Simulation summary

Sc₄Fe₇P₂ [Pbam] was studied in GGA-PBE, where its max. atomic spin moment ms equals 2.160 Bohr magnetons.
Within HSE06, LiAg₂NbSe₄ [P4̄2m] is found to have a calculated Eg of 2.05 eV.
Zn₂In₃AlO₈ [R3̄m] was studied in SevenNet-l3i5+D3(BJ) (machine-learned potential), where its lowest Γ-point phonon frequency excluding acoustic modes (imaginary reported as negative) equals 71.42 cm^-1.
Ge9Sn [I-4] was studied in GFN1-xTB (tight binding), where its average DOS within approximately ±0.2 eV of the Fermi level equals 0.018 states/eV per atom, its Voigt–Reuss–Hill shear modulus equals 32.63 GPa, its modulus of elasticity (Hill average) equals 84.75 GPa, its elastic constant C11 equals 108.8 GPa, its elastic constant C12 equals 48.11 GPa and its elastic constant C13 equals 53.34 GPa.